TaC [Fm-3m], Be on C's site, rich limits set by the pure elements or spontaneous vacancies, ignoring other compounds; r²SCAN (remark: not checked against measurements); Be impurity formation energy in the Ta-rich limit, referenced to bulk Be: 1.33 eV; Be impurity formation energy in the C-rich limit, referenced to bulk Be: 1.96 eV
tantalum(III) nitride (TaN) [P-62m], one C atom captured by the N monovacancy, relative to the defect-free crystal, C adjacent to 5 Ta, CH4 as C source and H2 as by-product, pure N as reservoir for the removed N; PBEsol on rescaled r²SCAN geometries (remark: not checked against measurements); solution energy E_sol excluding zero-point energy: 2.70 eV; impurity solution energy after r2SCAN zero-point correction: 2.18 eV
dititanium nitride (Ti2N) [P4_2/mnm], scandium-on-titanium substitution (Sc(Ti)), element-rich limits at μ_i = μ_i(pure element) or where a vacancy formation energy reaches zero, other compounds neglected; r²SCAN (remark: not checked against measurements); Sc impurity formation energy in the Ti-rich limit, referenced to bulk Sc: 0.45 eV; Sc impurity formation energy in the N-rich limit, referenced to bulk Sc: -1.75 eV
Mo_i in amorphous Sc2O3, q = +5, midgap Fermi level, mean over the most stable site in each supercell; r²SCAN+rVV10 on r²SCAN geometries (remark: not checked against measurements; a learned potential made the glass); heat of solution relative to bulk Mo: -0.55 eV; E_sol vs. isolated Mo atom: -6.54 eV
molybdenum hemicarbide (Mo2C) [Pbcn], one O atom captured by the Mo monovacancy, O with 5 Mo and 2 C neighbors, including Mo vacancy formation, chemical potentials from gaseous O2 for O and the pure element for Mo; r²SCAN+rVV10 on rescaled r²SCAN geometries (remark: not checked against measurements; a lower form may have been missed); solution energy E_sol excluding zero-point energy: 0.91 eV; impurity solution energy after r2SCAN zero-point correction: 0.94 eV
SnO2 with an amorphous structure, one H2 molecule, most stable site in a single supercell, center 1.91 Å from the nearest unperturbed host atom, shortest guest–host distance d(H–O) = 1.84 Å; PBE0-D3(BJ) on r²SCAN+rVV10 geometries (remark: not checked against measurements; a learned potential made the glass; for the intact gas, which may also react with the glass); dissolution energy (referenced to the free gas, negative if favorable): 0.47 eV
one extra Ag atom in 7% F fluorosilicate glass (SiOF), q = -1, midgap Fermi level, mean over the most stable site in each supercell; r²SCAN+rVV10 on r²SCAN geometries (remark: not checked against measurements; the glass is a bond-switching model); heat of solution relative to bulk Ag: 4.68 eV; E_sol vs. isolated Ag atom: 1.51 eV
WN [Pm-3m], Na on W's site, rich limits set by the pure elements or spontaneous vacancies, ignoring other compounds; PBEsol on r²SCAN geometries (remark: not checked against measurements); Na impurity formation energy in the W-rich limit, referenced to bulk Na: 3.90 eV; Na impurity formation energy in the N-rich limit, referenced to bulk Na: 2.81 eV